First-principles data

DFT-r2SCAN gives Y3SbO7 (Cmcm) a lattice mismatch strain with Si(001) at the best simple match of 3.7 %.